Simulation summary

r2SCAN+rVV10 predicts that a Hf5Te4(110)/GdTaO4(001) junction has a shortest distance across the interface of 2.16 angstrom and an interface dipole of 0.17 eV. r2SCAN+rVV10 gives Fd-3m YRh2(110) on Pnma LaGaO3(001) a shortest distance across the interface of 2.17 angstrom and an interface dipole of -0.36 eV. r2SCAN+rVV10 predicts that a HoMg(100)/Sb2Se3(100) junction has a shortest distance across the interface of 2.68 angstrom and an interface dipole of -1.55 eV. r2SCAN+rVV10 predicts that Fd-3m LaNi2(110) on R3m BaTiO3(11-20) has a shortest distance across the interface of 1.90 angstrom and an interface dipole of -0.97 eV.